{"compound": "(100)-oriented Si0.5Ge0.5 with a bare surface (tilted dimers, p(2×2) superstructure)", "system": "surface Si atom (bonded to 3 Ge, and to Cl of the adsorbate; 0.5 Å below the adsorbate-free surface's top heavy atom) beside reacted SiCl4 (split into Cl3Si (on Ge) and Cl (on Si)), 0.82 nm⁻² coverage", "method": "r2SCAN ΔSCF on r2SCAN+rVV10 geometries", "remark": "its lab check passed, but had no case like this; one random arrangement of the alloy; other products may be lower", "Si 2p3/2 binding energy (referenced to the vacuum level of the adsorbate-free surface, calibrated to one measured line) [eV]": 105.04, "Si 2p3/2 CLS relative to the substrate component [eV]": 0.83, "initial-state contribution to the substrate-referenced silicon 2p3/2 binding-energy shift [eV]": 0.66, "Si 2p3/2 final-state shift vs. the substrate line [eV]": 0.17}
{"compound": "amorphous Si3N4 (F: 4.3 nm⁻², NH: 4.3 nm⁻²)", "system": "surface Si atom (bonded to 4 N, and to O of the adsorbate; 1.6 Å below the adsorbate-free surface's top heavy atom) beside intact adsorbed EtOH, 0.86 nm⁻² coverage", "method": "r2SCAN ΔSCF on r2SCAN+rVV10 geometries", "remark": "its lab check passed, but had no case like this; one small patch, and a learned potential made the glass; the surface is metastable, as it has a lower form", "Si 2p3/2 binding energy (referenced to the vacuum level of the adsorbate-free surface, calibrated to one measured line) [eV]": 107.13, "Si 2p3/2 CLS relative to the substrate component [eV]": 0.11, "initial-state contribution to the substrate-referenced silicon 2p3/2 binding-energy shift [eV]": 0.07, "Si 2p3/2 final-state shift vs. the substrate line [eV]": 0.04}